{"compound": "CaMg3", "space_group": "Fm-3m", "method": "r2SCAN", "imaginary part of the interband dielectric function at 0.5 eV": 26, "imaginary part of the interband dielectric function at 0.75 eV": 55, "imaginary part of the interband dielectric function at 1 eV": 45, "imaginary part of the interband dielectric function at 1.25 eV": 34, "imaginary part of the interband dielectric function at 1.5 eV": 24, "imaginary part of the interband dielectric function at 2 eV": 16}